DFT results

| crystal | space group | case | method | remark | isotropic ⁵⁵Mn hyperfine coupling a [MHz] | axial ⁵⁵Mn hyperfine coupling b (A∥ = a + 2b) [MHz] |
|---|---|---|---|---|---|---|
| IGZO | P2/m, #10 | manganese incorporated on the gallium sublattice, Ga and Zn ordered in rows, charge +1, spin 3/2, about Cs symmetry, nucleus: Mn with 5 O at 1.78 to 2.02 Å, part of the defect and with the most spin | r2SCAN on HSE06 geometries | transition-metal guests' couplings missed their lab check; the orbital term is left out, and may be large | -103 | -9.00 |
| 4H-silicon carbide | - | manganese incorporated on the silicon sublattice, 4H polytype, charge -2, spin 5/2, on the hexagonal site of Si, about C3v symmetry, nucleus: Mn with 4 C at 2.06 to 2.07 Å, part of the defect and with the most spin | r2SCAN on HSE06 geometries | transition-metal guests' couplings missed their lab check; the orbital term is left out, and may be large | -40.4 | -0.38 |
| diamond cubic silicon | Fd-3m, #227 | defect pair of a substitutional boron impurity and a manganese interstitial defect, charge +1, spin 5/2, about C3v symmetry, nucleus: Mn with 1 B at 2.21 Å and 9 Si at 2.48 to 2.82 Å, part of the defect and with the most spin | hybrid DFT (HSE06) | transition-metal guests' couplings missed their lab check; the orbital term is left out, and may be large | -90.6 | -0.49 |
| α-gallium nitride | - | manganese incorporated on the gallium sublattice, charge +2, spin 1, about C3v symmetry, nucleus: Mn with 4 N at 1.81 Å, part of the defect and with the most spin | PBEsol on HSE06 geometries | transition-metal guests' couplings missed their lab check; the orbital term is left out, and may be large | -84.8 | 2.82 |
| monoclinic HfO2 | P21/c | Mn on Hf's site, charge -2, spin 5/2, about C1 symmetry, nucleus: Mn with 7 O at 2.09 to 2.44 Å, part of the defect and with the most spin | hybrid DFT (HSE06) | transition-metal guests' couplings missed their lab check; the orbital term is left out, and may be large | -168 | -0.77 |
| c-indium oxide | - | manganese incorporated on the indium sublattice, charge +1, spin 3/2, on the In site with 6 O at a mean 2.18 Å, about S6 symmetry, nucleus: Mn with 6 O at 1.96 Å, part of the defect and with the most spin | DD-PBE0 on HSE06 geometries | transition-metal guests' couplings missed their lab check; the orbital term is left out, and may be large | -122 | 6.69 |